{"formula": "monoclinic ZrTiO4", "sg": "C2", "xc": "DFT-LDA", "remark": "doubtful: it includes the strain energy of another functional's geometry", "E_form [eV per atom]": -3.29, "lab value": "ZrTiO4 (Pbcn): formation enthalpy = -2024.1 kJ/mol, or -3.4964 eV/atom (298 K)"}
{"formula": "monoclinic In3GaS4", "sg": "Pm", "xc": "DFT-LDA", "remark": "doubtful: it includes the strain energy of another functional's geometry", "E_form [eV per atom]": -0.62}
{"formula": "monoclinic In2GaAlO6", "sg": "Cm", "xc": "MACE-MPA-0 (machine-learned potential)", "E_form [eV per atom]": -2.15}
{"formula": "TiCrN2", "sg": "P4/mmm", "xc": "GGA-PBEsol", "E_form [eV per atom]": -1.26}
{"formula": "Ta2NbCN2", "sg": "Cm", "case": "Cm order with 67% unlike pairs", "xc": "optB88-vdW", "remark": "doubtful: it includes the strain energy of another functional's geometry", "E_form [eV per atom]": -1.04}
{"formula": "rhombohedral ZrNiSi4", "sg": "R-3m", "xc": "PET-OMat-S (machine-learned potential)", "E_form [eV per atom]": -0.40}
{"formula": "trigonal Mg3Zn3STe5", "sg": "P3m1", "xc": "r²SCAN", "E_form [eV per atom]": -0.87}
{"formula": "orthorhombic HfZr2GeS8", "sg": "Pmm2", "xc": "MACE-MPA-0 (machine-learned potential)", "remark": "doubtful: it relaxed to a cell whose proportions differ from the given one's by over 8%", "E_form [eV per atom]": -1.09}
{"formula": "MoZrCN", "sg": "P4/mmm", "xc": "GGA-PBE", "E_form [eV per atom]": -0.76}
{"formula": "NaBaZrTaO6", "sg": "F-43m", "xc": "SevenNet-l3i5 (machine-learned potential)", "E_form [eV per atom]": -2.93}
{"formula": "tetragonal PbIBr", "sg": "P4/nmm", "xc": "PW91", "remark": "doubtful: it includes the strain energy of another functional's geometry", "E_form [eV per atom]": -0.84}
{"formula": "trigonal Co3Ni4Al4", "sg": "P3m1", "xc": "r²SCAN", "remark": "doubtful: it includes the strain energy of another functional's geometry", "E_form [eV per atom]": -0.25}
{"formula": "hexagonal Cu3Si", "sg": "P-6m2", "xc": "GGA-PBEsol", "E_form [eV per atom]": 0.04, "lab value": "Cu3Si (phase not stated): formation enthalpy = -13.6 kJ/mol"}
{"formula": "rhombohedral Ru6GeSn", "sg": "R-3m", "xc": "WC", "remark": "doubtful: it includes the strain energy of another functional's geometry", "E_form [eV per atom]": 0.20}
{"formula": "orthorhombic K4Cl3Br", "sg": "Pmmm", "xc": "GGA-PBE", "E_form [eV per atom]": -2.02}
{"formula": "monoclinic TaW5Mo2", "sg": "Pm", "xc": "GGA-PBEsol", "E_form [eV per atom]": -0.05}